* α-Al$_{2}$O$_{3}$, substitutional S on the O site (S$_\text{O}$), charge +1, spin 1/2, about C2 symmetry, nucleus: O with 4 Al at 1.87 to 2.07 Å, 2.69 Å from the atom with the most spin, mean of 2 alike: r²SCAN on HSE06 geometries (remark: this charge is never the stable one; in a test radical the isotropic part was over 25% off the all-electron value) isotropic ¹⁷O hyperfine constant A$_{iso}$ -28.5 MHz, electron–nuclear dipolar coupling constant T for ¹⁷O (A∥ = A$_{iso}$ + 2T) -14.7 MHz
* monoclinic HfO$_{2}$, Ta–Y complex (Ta$_\text{Hf}$–Y$_\text{Hf}$), charge -1, spin 1/2, about C1 symmetry, nucleus: O with 3 Hf at 2.11 to 2.28 Å and 1 Ta at 2.21 Å, 2.21 Å from the atom with the most spin: PBEsol on HSE06 geometries isotropic ¹⁷O hyperfine constant A$_{iso}$ 0.98 MHz, electron–nuclear dipolar coupling constant T for ¹⁷O (A∥ = A$_{iso}$ + 2T) -3.89 MHz, spin density integrated over the atom's Voronoi cell 0.043 electrons